ordered W0.8Mo0.2N in P-6m2, (0001) biaxial strain, ε = +1.6% / PBEsol (remark: doubtful) / energy relative to the unstrained cell 9.293 meV/atom
ordered In0.5Al0.5P0.5As0.5 in P3m1, (0001) biaxial strain, ε = -0.5% / GFN1-xTB (tight binding) / energy relative to the unstrained cell 0.489 meV/atom / mean in-plane stress, positive in tension -0.665 GPa
SnSiO4 in Cmmm, +2.4% biaxial strain in the (001) plane, other dimensions held / PBEsol / energy relative to the unstrained cell 16.63 meV/atom / mean in-plane stress, positive in tension 10.74 GPa
ordered Hf0.25Zr0.75N in R-3m, [0001] axis strained uniaxially by -0.75% / PET-OMat-S (machine-learned potential) / energy relative to the unstrained cell 0.550 meV/atom / uniaxial stress, positive in tension -1.954 GPa
Ga2NAs in P-4m2, strained +2.25% in shear between [100] and [001] / r2SCAN / energy relative to the unstrained cell 2.026 meV/atom / shear stress 1.734 GPa
W3NbSi8 in Cmmm, uniaxial strain ∥ [010]: +2%, transverse dimensions constant / MACE-MPA-0 (machine-learned potential) / energy relative to the unstrained cell 10.30 meV/atom / uniaxial stress, positive in tension 11.67 GPa
CuGaAsBr in I212121, +1.12% shear strain between [100] and [010] / PBE / energy relative to the unstrained cell 0.190 meV/atom
ordered Ga0.5Al0.5As0.5P0.5 in Pm, [010] axis strained uniaxially by -1.5% / PET-MAD-S 1.6 (machine-learned potential) / energy relative to the unstrained cell 1.694 meV/atom / uniaxial stress, positive in tension -1.736 GPa